Computed values

| compound | space group | functional | remark | top zone-centre optical mode [cm^-1] |
|---|---|---|---|---|
| SrIn2P2 | R-3m | DFT-PBEsol | without LO-TO splitting | 271 |